[r2SCAN on r2SCAN+rVV10 geometries] a free-standing (001) film of 4 cation layers cut from monoclinic (P21/c) Hf0.5Zr0.5O2, Hf and Zr in alternate planes, in-plane lattice relaxed, with areas as cut, bare (remark: not checked against measurements): energy of the uncleaved crystal above the bulk monoclinic phase (space group P21/c) = 0.3 meV per cation
[LDA on r2SCAN+rVV10 geometries] freestanding (101)-oriented ZrO₂ thin film 5 cation layers thick, cut from the ferroelectric orthorhombic Pca2_1 phase, polar axis along c, clean surfaces, labeled by the as-cut polarization (remark: not checked against measurements): energy of the uncleaved crystal above the bulk monoclinic phase (space group P21/c) = 40.1 meV per cation
[one-shot HSE06 on r2SCAN+rVV10 orbitals and geometries] vacuum-separated HfO₂ (101) slab containing 5 cation planes and constructed from the tetragonal structure (space group P42/nmc), Miller indices refer to a 3.6 × 3.6 × 5.2 Å cell, 1 O per 45 Å² cell on each surface replaced by 2 F each (remark: not checked against measurements): energy of the uncleaved crystal above the bulk monoclinic phase (space group P21/c) = 155.5 meV per cation